According to r2SCAN+D3(BJ)-ATM, intermetallic Mg₂LaAu₄Zn(112̄0) (R3̄m) (6.8 Å thick film) has a calculated band gap of 0.00 eV.
According to r2SCAN+rVV10, a neutral Ge vacancy (site 4 of 8) in Ge8S3Se4Te (Pm) (32-atom cell, from the pure elements) has a formation energy E_f of 0.94 eV.
At the SevenNet-l3i5 (machine-learned potential) level, intermetallic V₄W₅ (I4/mmm) shows an enthalpy of formation of -0.10 eV/atom.
At the PBEsol level, the C_N defect (6-fold site) in Mg₃MnN₃ (magnesium manganese nitride) (Cmcm) (1 of 12 replaced) shows a substitution energy E_sub of 2.63 eV.